GeOY [P4/nmm] was studied in r2SCAN, where its bulk modulus equals 94 GPa.